First-principles data

tetragonal GeHfO2S (P4/mmm) by SevenNet-0 (machine-learned potential) → elastic constant C44 19.14 GPa, Hill-averaged Poisson ratio 0.314
rhombohedral ordered SnSe0.5Te0.5 (R-3m), lattice fixed to that of Pb2SeTe by PBE → elastic constant C44 31.80 GPa, Hill-averaged Poisson ratio 0.196, aggregate compressional wave velocity VP 3.347 km s⁻¹, vt (polycrystal) 2.057 km s⁻¹, Debye temperature from elastic constants 211.9 K